{"compound": "IrPt2", "system": "film, in (10-10) orientation,, about 12 Å thick ({211} on the underlying cubic axes), with Pd for the outermost Pt", "method": "LDA", "density of states within about 0.2 eV of the Fermi level [states/eV per atom]": 1.577}